Computed values

Task: estimate the r2SCAN on r2SCAN+rVV10 geometries result for an N atom (in C3H11AlNO3; bonded to 3 C and Al) of the adsorbed product of the step O-AlH2(NMe3)* + O3 → O-AlH(NMe3)(OOOH)* (earlier: AlH3(NMe3) binds at O-H and loses H as H2) on α-cristobalite SiO2(101) with 4.9 single silanols per nm² (coverage 0.61 per nm²) (remark: the product may have lower forms).
Answer: Bader charge of N (ground state) -1.27 e, Bader charge of N (with the core hole, counting its charge) -1.21 e and adsorbate's gain of Bader electrons with the core hole (which overstates the charge transfer) 0.06

Task: estimate the r2SCAN meta-GGA result for B_Ta substitutional defect in amorphous Ta39Al14N47 (mean over sites) (remark: not checked against measurements; a learned potential made the glass; some hops don't start from their lowest state; sites were chosen for an easy hop of the host's atom).
Answer: barrier to hop into a neighbouring Ta vacancy 0.78 eV

Task: estimate the HSE06 hybrid DFT result for a Zn_Ga-H_i pair in monoclinic Ga2O3 (in its lowest form at each charge) (remark: not checked against measurements).
Answer: change in formation energy at a hydrostatic volume change of -1.5% (charge 0) 85 meV, change in formation energy at a hydrostatic volume change of +1.5% (charge 0) -87 meV, change in formation energy at -2% biaxial strain in the (001) plane (charge 0) 91 meV, change in formation energy at +2% biaxial strain in the (001) plane (charge 0) -132 meV, change in formation energy at -1% strain under uniaxial stress along [100] (charge 0) 20 meV and change in formation energy at +1% strain under uniaxial stress along [100] (charge 0) -20 meV

Task: estimate the binary-encounter-Bethe (BEB) theory on G0W0 levels//ωB97X-D3(BJ) result for gaseous AuI (name: gold monoiodide) (remark: not checked against measurements).
Answer: electron-impact ionization rate coefficient (Maxwellian electrons, kT = 2 eV) 7e-16 m³/s, electron-impact ionization rate coefficient (Maxwellian electrons, kT = 3 eV) 4.7e-15 m³/s, electron-impact ionization rate coefficient (Maxwellian electrons, kT = 5 eV) 2.5e-14 m³/s and electron-impact ionization rate coefficient (Maxwellian electrons, kT = 10 eV) 1.1e-13 m³/s

Task: estimate the RPBE on r2SCAN geometries result for one impact of a neutral 5 eV H atom on clean monoclinic HfO2(-111) surface (incident along the normal, on a line that passes 0.80 Å from O 1.2 Å below the top and 1.59 Å from Hf 1.2 Å below the top, slab at 0 K) (remark: not checked against measurements; one trajectory, not a mean; too near zero to tell its sign).
Answer: lasting energy change (of the relaxed slab holding the H and whatever left it, at rest, over the untouched slab and the free projectile) 0.41 eV

Task: estimate the rev-vdW-DF2//r2SCAN+rVV10 result for HNMe2 adsorbed on GaAs(100)-(2×2), ending in As dimers with one H each (coverage 0.78 per nm², intact) (remark: not checked against measurements).
Answer: adsorption energy (negative if bound) -0.48 eV

Q: What does HISS give for Al on Si's site in 3C-SiC (F-43m) (net spin 1 μB at charge 0 and 0 μB at charge -1) (remark: such values missed their lab check)?
A: The vertical emission energy if radiative (electron capture at charge 0) is 1.85 eV and the vertical photoionization energy (hole release from charge 0) is 0.90 eV.

Q: What does HSE06 hybrid DFT give for oxygen interstitial near the heterointerface of an amorphous La2O3 film on amorphous SiO2 (4.4 Å into the amorphous La2O3 from interface 1, bonded to 2 La + 1 Si at charge +2, bonded to 2 La + 1 Si at charge -2) (remark: one site in one model; a metastable level; includes a wider rearrangement of the stack; the defect moves or rebonds away from this site; its depth differs with its charge; this method missed its lab check)?
A: The transition level above valence band of amorphous La2O3 (-1/-2) is 1.10 eV, the transition level below conduction band of amorphous La2O3 (-1/-2) is 3.63 eV, the transition level above valence band of amorphous SiO2 (-1/-2) is 3.17 eV and the transition level below conduction band of amorphous SiO2 (-1/-2) is 4.30 eV.

Task: estimate the transition-state theory on r2SCAN+rVV10 result for the ligand transfer F* + SiCl4 → Cl* + SiFCl3, which hands Cl to a top Al atom (originally bonded to 2 O and 2 F; already with 1 Cl in place of as many F) on surface-fluorinated α-Al2O3(0001), 10.2 F nm⁻² (1.37 nm² cell) (remark: this method missed its lab check on barriers; a lower path may exist; the products lie above the transition state; the starting surface has a lower form).
Answer: log10 of the rate of crossing the barrier in s⁻¹ (from the gas at 1 Torr, per free site, 150 °C) -16.0, log10 of the rate of crossing the barrier in s⁻¹ (from the gas at 1 Torr, per free site, 250 °C) -12.8, log10 of the rate of crossing the barrier in s⁻¹ (from the gas at 1 Torr, per free site, 350 °C) -10.6, log10 of the rate constant of crossing the barrier in s⁻¹ (from the adsorbed state, 150 °C) -8.9, log10 of the rate constant of crossing the barrier in s⁻¹ (from the adsorbed state, 250 °C) -5.0 and log10 of the rate constant of crossing the barrier in s⁻¹ (from the adsorbed state, 350 °C) -2.4

Q: What does PW6B95-D3(BJ)//ωB97X-D3(BJ) give for gas-phase protolytic ligand exchange between AlH(CH3)2 and CH3CH(CH3)OH forming Al(CH3CH(CH3)O)(CH3)2 and H2 (remark: the same calculation in ωB97M-V missed its lab check on activation energies)?
A: The activation enthalpy at 298 K (from separated reactants, singlet path) is -38.1 kJ/mol.

Task: estimate the HSE06 (relaxed in HSE06) result for a substitutional fluorine impurity (F_O) in an amorphous oxide of In and Zn in the atomic ratio 1:5 (at an O site originally bonded to Zn at 1.96 Å, Zn at 1.99 Å, Zn at 2.01 Å, Zn at 2.09 Å) (remark: a learned potential made the glass; not checked against measurements; one site in one model; includes a lasting rearrangement of the glass).
Answer: Fermi level, counted upwards from the conduction band minimum, at which the ion takes two electrons and parts into a neutral O vacancy and a distant ion (charge +1) 0.90 eV

Q: What does PBEsol ΔSCF on r2SCAN+rVV10 geometries give for a surface O atom (bonded to Zr, and to S of the adsorbate; accepting an H bond from Cl; 0.4 Å above the adsorbate-free surface's top heavy atom) beside reacted SOCl2 (split into OS (on O and Zr), HCl (with H from the slab, on Zr) and Cl (on Zr)) on hydroxylated monoclinic ZrO2(-111), with 4.5 bridging OH per nm² (coverage 0.75 per nm²) (remark: its lab check passed, but had no case like this; other products may be lower)?
A: The core-level O 1s binding energy (from the vacuum level of the adsorbate-free surface, calibrated to one measured line) is 536.68 eV and the core-level O 1s binding-energy shift (relative to the substrate's own line) is 1.85 eV.

Q: What does HSE06 on r2SCAN geometries give for an O atom (bonded to 4 In; 2.64 Å from the defect) at an O vacancy holding one H (charge +1; as H on metal; the missing O was bonded to 4 In; nearest metals In at 2.1 Å, In at 2.3 Å, In at 2.3 Å, In at 2.5 Å and In at 3.1 Å) in amorphous InGaZnO_x (In/Ga/Zn molar ratio 3/1/1) (remark: such values missed their lab check; a learned potential made the glass)?
A: The quadrupole coupling C_Q of ¹⁷O is 2.83 MHz.

Task: estimate the optB88-vdW on rev-vdW-DF2 geometries result for an ordered monolayer of the carboxylic acid C7HF5O2 (R-COOH → RCOO* + ½ H2, R = pentafluorophenyl) on adsorbate-free TiN(100) (remark: not checked against measurements; a small difference, which magnifies errors).
Answer: reaction energy per added molecule (on going from 2.80 to 3.20 per nm², negative if favourable) -3.5 eV and reaction energy per added molecule (on going from 3.20 to 3.74 per nm², negative if favourable) -3.6 eV

Q: What does r2SCAN+rVV10 give for a surface Rh atom (bonded to H and 9 Rh, and to Al of the adsorbate; 0.1 Å above the adsorbate-free surface's top heavy atom; one of 3 alike) beside intact adsorbed AlH3(NMe3) on bare Rh(111) surface (coverage 1.01 per nm²) (remark: partly dissociated, with a bond stretched by over 18%)?
A: The bond length Rh-H is 1.62 Å, the shortest bond length Rh-Rh is 2.61 Å, the longest bond length Rh-Rh is 2.87 Å and the bond length Rh-Al (to the adsorbate) is 2.35 Å.

Task: estimate the r2SCAN meta-GGA result for the 21 Ga atoms in amorphous InGaZnO_x (In/Ga/Zn molar ratio 1/3/6) (defect-free, quenched sample 8) (remark: not checked against measurements; a learned potential made the glass).
Answer: mean initial-state Ga 1s binding-energy shift (of the 20 bonded to 4 O, relative to the mean of all) 0.00 eV

Q: What does DFT (PBEsol) give for the In solute atom at the (111) surface of Ir (Fm-3m, no. 225) (unreconstructed, with the B step (close-packed, with a triangular microfacet), on the vicinal (332) surface with terraces 12.5 Å wide, one In per 8.1 Å of step, with In as an adatom on the terrace, in an hcp hollow)?
A: The height above the unrelaxed terrace is 2.20 Å and the shortest In-Ir distance is 2.77 Å.

Q: What does DD-PBE0 on r2SCAN geometries give for interstitial Ta in amorphous Si3N4 (charge +2, Fermi level at mid-gap, mean over cells' lowest sites) (remark: not checked against measurements; a learned potential made the glass; the guest binds to a flaw of the glass in some cells)?
A: The solution energy (against a free Ta atom) is -5.90 eV.

Q: What does DD-PBE0 on HSE06 geometries give for a F_O-Si_Hf pair in HfO4Si (I41/amd, no. 141) (charge +2, spin 1/2, about C1 symmetry, nucleus: F with 1 Si at 1.64 Å and 1 Hf at 2.47 Å, part of the defect, 2.82 Å from the atom with the most spin)?
A: The isotropic ¹⁹F hyperfine coupling a is -8.15 MHz, the axial ¹⁹F hyperfine coupling b (A∥ = a + 2b) is 2.83 MHz and the net spin on the atom (in its Voronoi cell) is -0.001 electrons.

Task: estimate the PBEsol + harmonic transition-state theory on rescaled r2SCAN geometries and vibrations result for O_i migration in CTi (Fm-3m, no. 225) (at rest O takes a site of C and pushes that atom out, under 1 bar of O2, as if the solution stayed dilute and no compound formed) (remark: not checked against measurements; a lower path may have been missed; beyond the dilute limit, so only a formal value).
Answer: log10 of the permeability in atoms/(m s) (100 °C) -23.5, log10 of the permeability in atoms/(m s) (400 °C) -5.3 and log10 of the permeability in atoms/(m s) (800 °C) 3.2

Task: estimate the RPBE result for interfacial diffusion of Nb at the Mo(110)/TiN(111) coincidence interface with Ti-terminated TiN (matched at 14:13 surface cells, rotated by 0.8°, TiN strained by 0.2% and -2.7%) (remark: the same calculation in r2SCAN missed its lab check; an idealized interface).
Answer: migration barrier of the pair of substitutional Nb and a vacancy on Mo sites (along [-111]) 1.30 eV and migration barrier of the pair of substitutional Nb and a vacancy on Mo sites (along [1-12]) 1.30 eV

Task: estimate the LAK on r2SCAN geometries result for a Ga atom (bonded to 4 O at 1.81 to 1.89 Å) in amorphous InGaZnO_x (In/Ga/Zn molar ratio 2/1/3) (defect-free, quenched sample 4) (remark: such values missed their lab check; a learned potential made the glass).
Answer: quadrupole coupling C_Q of ⁷¹Ga 15.3 MHz

Task: estimate the r2SCAN+rVV10//rev-vdW-DF2 result for the reaction Al(CH3CH(CH2)CH3)2(CH3O)* → Al(CH3CH(CH2)CH3)(CH3O)* + CH3CH(CH2)CH3* on Al-terminated D023-ZrAl3(110) (remark: this method puts whole depositions too far uphill).
Answer: reaction energy (each species adsorbed separately) -0.09 eV

Q: What does r2SCAN with HSE06 band edges + a polaron self-interaction correction give for Bi on Zn's site in zinc-blende ZnSe (F-43m)?
A: The zero phonon line (hole capture at charge 0) is 1.91 eV, the relaxation energy (hole capture at charge 0) is 0.56 eV, the mean phonon energy (hole capture at charge 0) is 14 meV, the lower bound on the Huang Rhys factor (hole capture at charge 0) is 40.5, the classical barrier to nonradiative capture (hole capture at charge 0) is 0.80 eV and the emission width at 300 K (hole capture at charge 0) is 0.41 eV.

Task: estimate the LAK on r2SCAN geometries result for an In atom (bonded to 5 O; 3.88 Å from the defect) at an O vacancy holding one H (charge +1; as H on metal; the missing O was bonded to 1 In and 2 Zn; nearest metals Zn at 1.9 Å, In at 1.9 Å, Zn at 2.4 Å, In at 3.4 Å and In at 3.5 Å) in non-crystalline In-Zn oxide of metal composition In:Zn = 2:1 (remark: such values missed their lab check, which had only other elements; a learned potential made the glass).
Answer: quadrupole coupling C_Q of ¹¹⁵In -201 MHz

Task: estimate the ωB97X-D3(BJ) result for gaseous Hf(NiPr2)(OMe)3⁺ (doublet, cation of: (diisopropylamido)trimethoxohafnium).
Answer: Hf-N distance 2.258 Å, Hf-O distance (center to ligand) 1.900 Å, smallest N-Hf-O angle 104 degrees, largest N-Hf-O angle 106 degrees, smallest O-Hf-O angle 112 degrees and largest O-Hf-O angle 115 degrees

Task: estimate the HSE06 on r2SCAN geometries result for an O atom (bonded to 2 In and 1 Zn; 3.38 Å from the defect) at interstitial H (charge -1; as H on metal; nearest metals Ga at 1.7 Å, Zn at 1.9 Å, Zn at 2.6 Å, Ga at 3.1 Å and Ga at 3.3 Å) in amorphous InGaZnO_x (In/Ga/Zn molar ratio 1/4/1) (remark: such values missed their lab check; a learned potential made the glass; usually not the lowest form at this charge).
Answer: quadrupole coupling C_Q of ¹⁷O 5.94 MHz

Task: estimate the HSE06 hybrid DFT result for a Ca_Al-Li_Al pair in w-AlN (charge 0, spin 1/2, about C1 symmetry, nucleus: N with 1 N at 1.39 Å, 2 Al at 1.99 to 2.01 Å, 1 Li at 2.04 Å and 1 Ca at 2.48 Å, with the most spin).
Answer: principal ¹⁴N hyperfine value (smallest in size) -3.70 MHz, principal ¹⁴N hyperfine value (middle in size) -4.60 MHz, principal ¹⁴N hyperfine value (largest in size) 60.5 MHz and core-polarization part of the isotropic ¹⁴N hyperfine coupling -21.1 MHz

Q: What does LDA on r2SCAN+rVV10 geometries give for a free-standing (111) film of 6 cation layers cut from polar orthorhombic (Pca21) Hf0.5Zr0.5O2 (polar axis c, Hf and Zr in alternate planes, 1×2 cell, with 2 × (OH⁻ added on the positive face and H⁺ added on the negative face), doped with 1 Si for Hf per 91 Å² cell, dopants in the middle layers) (remark: not checked against measurements; sensitive to the arrangement of H; its sign can depend on which middle layer the dopants took)?
A: The change on doping in the vacuum-level step (polarization's positive face minus polarization's negative face) is 0.01 eV.

Q: What does r2SCAN-D4//ωB97X-D3(BJ) give for the gas-phase dissociation Al(OH)(Me-amd)2 → Al(OH)(Me-amd) + Me-amd (Me-amd: N,N'-dimethylacetamidinato) (remark: not checked against measurements)?
A: The bond dissociation energy at 0 K is 4.46 eV.

Task: estimate the transition-state theory on rev-vdW-DF2 on r2SCAN+rVV10 geometries result for one Br atom on free-standing graphene with a divacancy whose 4 rim atoms each carry one H (remark: not checked against measurements; the atom probably desorbs more easily than it passes; rough, by a factor of ten or more; no tunnelling).
Answer: log10 of the rate of crossing the barrier through the sheet in s⁻¹ (from where it lands, 25 °C) -56.9 and log10 of the rate of crossing the barrier through the sheet in s⁻¹ (from where it lands, 400 °C) -18.8

Q: What does transition-state theory on RPBE with r2SCAN+rVV10's prefactor give for a single Na atom adsorbed on Al(100) (remark: the same calculation in r2SCAN+rVV10 missed its lab check on barriers)?
A: The rate per path of hopping in the easiest direction (25 °C) is 1.3e+10 s⁻¹ and the rate per path of hopping in the easiest direction (100 °C) is 3.7e+10 s⁻¹.